[PBEsol] Ga2TaNbO8 (Cmmm) (remark: without LO-TO splitting): highest phonon wavenumber at q = 0 (without LO–TO splitting) = 810 cm^-1
[PBEsol] Al5P3As2 (Cm), at 2 GPa: lowest optical phonon frequency at Γ (imaginary shown as negative) = 81.41 cm^-1, mean high-frequency relative permittivity = 8.722, isotropically averaged refractive index n(λ → ∞) = 2.953
[r2SCAN] TaZrCN (R3m): volume per atom = 11.7 A^3/atom
[LDA] In2Al2As3Sb (Amm2): formation energy from the elements = -0.27 eV atom⁻¹